Computed values

Compound, Space group, Theory, Remark, Mixing enthalpy with respect to I4/mmm Cs3H2F and I4/mmm Na3H2F [meV atom⁻¹]
Cs5NaH4F2, #65, SevenNet-l3i5 (machine-learned potential), doubtful: the cell and its end members may not have kept one structure, 70.06